Simulation summary

With r2SCAN, we obtain for Hf_Ti (site 1 of 2) in rhombohedral SrTi4O8 in R-3m, #166 (1 in 8) a lattice parameter a of 5.965 Å, a length of lattice vector c of 18.03 Å, an average distance from the dopant site to its 6 nearest neighbors of 2.094 Å and a ΔV_atom/V_atom of 2.334 %.

With Stillinger-Weber (force field), we obtain for the (100) surface of CdHgZnS3 in P21 (12.0 Å film) a surface energy γ of 0.82 J/m2.

Calculations on S substituting for Se (site 1 of 3) in a sheet of W2Se3Te (5.56% S) with HSE03 (remark: doubtful: the result may owe much to the strain of another method's geometry) yield an ionization potential of 5.34 eV.

With r2SCAN, we obtain for tetragonal W2Rh3Zn in P4/mmm, #123 a density of states N(E) averaged over approximately EF ± 0.2 eV of 0.515 states/eV per atom.

With r2SCAN, we obtain for a (010)-oriented orthorhombic Y2SSe2 surface in Immm, #71 (5.6 Å film) a computed band-gap energy of 2.09 eV.

Calculations on monoclinic Ti2VSn2S10 in C2/m, #12 with rVV10 yield a density of states N(E) averaged over approximately EF ± 0.4 eV of 0.317 states/eV per atom, a degree of spin polarisation around EF of 52.12 % and a largest local magnetic moment (spin contribution) of 0.952 μ_B.

Calculations on triclinic AgCu3In in P-1, #2 with PBEsol yield a formation enthalpy of 0.04 eV atom⁻¹.

With PBEsol, we obtain for a film with its surfaces parallel to the (101) planes of Nb5Ga3 (about 11 Å thick, with W for the outermost Nb) a mean NN distance of 2.625 Å, a thickness excluding van der Waals radii of 9.681 Å and a nearest-neighbor distance between a substituted site and the rest of the film of 2.561 Å.